At the PBE level, InBC (P63/mmc) shows a density of states within about 0.2 eV of the Fermi energy of 0.270 states/eV per atom.